Crystal & Symmetry & Case & Theory & Remark & Result \\
\hline
adsorbed AlClI$_2$ on θ-CuAl$_2$(101) with mixed Al/Cu termination & - & - & detailed balance with unit sticking on rev-vdW-DF2 & this method missed its lab check on binding energies; some starts fell apart, so it may be short-lived & log10 of the rate constant for desorption in s⁻¹ at 200 °C -2.2; log10 of the rate constant for desorption in s⁻¹ at 300 °C 1.0; log10 of the rate constant for desorption in s⁻¹ at 400 °C 3.3 \\
reaction Rh(EtCp)(chd)* + O* → Rh(EtCp)* + cyclo[CH(O)CHCH2CH2CHCH]* on Rh(100) & - & chd: 1,3-cyclohexadiene & harmonic transition-state theory on r²SCAN+rVV10//rev-vdW-DF2 & the same calculation in rev-vdW-DF2 missed its lab check on barriers; the path may rise further; only an estimate, as no saddle converged & common logarithm of the rate constant of the forward reaction in s⁻¹ per site, at 200 °C and unit coverages 7.8; common logarithm of the rate constant of the forward reaction in s⁻¹ per site, at 300 °C and unit coverages 8.6; common logarithm of the rate constant of the forward reaction in s⁻¹ per site, at 400 °C and unit coverages 9.2; log10(k$_{rev}$/s⁻¹) at 300 °C, per site at unit coverages -8.2 \\
amorphous indium zinc oxide with an atomic In:Zn ratio of 1:5 & - & Zn atom (bonded to 4 O and 1 H; to 4 O without the defect; 1.68 Å from the defect) at an O vacancy holding two H (charge 0; as two H on metals; the missing O was bonded to 4 Zn; nearest metals Zn at 1.9 Å, Zn at 1.9 Å, Zn at 2.3 Å, Zn at 2.4 Å and Zn at 3.1 Å) & r2SCAN & not checked against measurements; a learned potential made the glass; with the core hole its sign may differ & Zn 1s binding energy shift without final-state effects, relative to the Zn average in the defect-free film 0.34 eV; initial-state chemical shift of the Zn 1s XPS binding energy from the same atom's defect-free value 0.37 eV \\
hexagonal Ti (titanium) & P6$_3$/mmc & bound vacancy–helium pair & PBEsol on rescaled r²SCAN geometries & not checked against measurements & log₁₀ c$_v$ for 50% He trapping at 100 °C (c$_v$ in vacancies per host atom) -18.2; log₁₀ c$_v$ for 50% He trapping at 400 °C (c$_v$ in vacancies per host atom) -10.7; log₁₀ c$_v$ for 50% He trapping at 800 °C (c$_v$ in vacancies per host atom) -7.2 \\
α-quartz GeO2 & P3121 & N on O's site next to N on O's site, in its lowest form at each charge & r2SCAN & the supercell may bias an open shell's anisotropy; not checked against measurements & lowest eigenvalue of the elastic dipole tensor in charge state +1, with the Fermi level at the VBM (positive for lattice expansion) -12.1 eV; intermediate principal value of the force dipole tensor (elastic dipole, positive for dilation of the crystal) in the +1 charge state, E$_F$ at the valence band top -3.4 eV; maximum principal elastic dipole, charge +1, E$_F$ − E$_{VBM}$ = 0 (positive for expansion) 3.2 eV \\
the aqueous cleavage of the Si-Si bond of SiH(OH)-Si on an edge of a ten-atom cage cut from silicon and capped with H, as on a (100) face (a cluster model of silicon) by acid hydrolysis with H3O⁺ & - & 3 further explicit waters, etchant at 1 mol/L, direct path with no adduct & r²SCAN-D4/SMD//B3LYP-D4 & this method missed its lab check; in ωB97M-V/SMD it lies below a neighboring minimum, so is no barrier from that side; probably too high, as the hydronium must stay beside the bond & ΔG‡ of TS2 (2 H transfers) measured from the separated reactants at 25 °C 106.0 kJ mol⁻¹ \\
silicon dangling bond back-bonded to three oxygen atoms near the interface of SiO$_2$ with Si(110) & - & 4.3 Å into the amorphous SiO2 from interface 2, total charge 0, reaction: Si• + NH3 → Si-NH2 + H & HSE06 + transition-state theory with a kT/h prefactor & one path at one site in one model; the bonds that change differ from those named; an end point may not be fully relaxed; not checked against measurements & log10 k$_r$ (s⁻¹, ZPE-corrected, T = 125 °C) 7.8; log10 k$_r$ (s⁻¹, ZPE-corrected, T = 400 °C) 10.1 \\
Al(CH$_3$)$_2$Cl$_2$(ads) → Al(CH$_3$)Cl$_2$(ads) + CH$_3$(ads) on NiAl(100) with Al termination & - & - & RPBE//rev-vdW-DF2 & this method puts whole depositions too far uphill & ΔE$_{rxn}$ (species adsorbed separately) -0.89 eV \\
a-In–Ga–Zn–O with cation ratio In:Ga:Zn = 2:1:2 & - & In atom (bonded to 5 O; 3.75 Å from the defect) at an O vacancy with one H 2.3 Å away (charge -1; as H on metal; the missing O was bonded to 2 In and 1 Zn; the metals nearest to the vacant site are In at 1.6 Å, In at 1.8 Å, Zn at 2.3 Å, Zn at 2.8 Å and Zn at 3.3 Å) & r2SCAN & not checked against measurements; a learned potential made the glass; metals trap two of the electrons, and in HSE06 such forms are almost never as stable as charge +1; without the cell's charged background, about 0.2 eV higher per unit of positive charge; with the core hole its sign may differ & In 1s binding energy shift without final-state effects, relative to the In average in the defect-free film 0.10 eV; initial-state chemical shift of the In 1s XPS binding energy from the same atom's defect-free value -0.05 eV \\
monoclinic HfO2 & P21/c & Ca on Hf's site next to S on O's site, charge +4, at a 3-fold site of O, C1 symmetry, local vibrational mode: the highest of 3, mainly a stretch of O-S & HSE06 at r²SCAN's lattice & its lab check passed, but had no case like this; the structure may be metastable in r2SCAN & harmonic wavenumber 973 cm⁻¹ \\
bare In0.5Ga0.5As(110) & - & C atom (bonded to O and 2 C) of intact adsorbed hexafluoroacetylacetone (enol), coverage 0.69 per nm² & r²SCAN ΔSCF on r²SCAN+rVV10 geometries & not checked against measurements; the alloy is an ordered stand-in & initial-state part of the C 1s shift (relative to C bonded to O and 2 C in gaseous Hhfac, 1.23, 1.43 and 1.54 Å from its heavy neighbours) -1.27 eV \\
added sulfur atom in amorphous Ti$_{35}$Si$_{22}$N$_{43}$ & - & averaged over cells, excluding ZPE & r2SCAN & not checked against measurements; a site's energy may be too low, if the glass itself settled; a most stable site has a host atom moved to another place, and a lower one may have been missed; the glass itself settled at a site, which makes this unsure; the glass itself settled at a saddle, which makes this unsure; for H in metallic glasses such barriers are mostly above the measured ones; a learned potential made the glass & activation barrier for diffusion 3.53 eV \\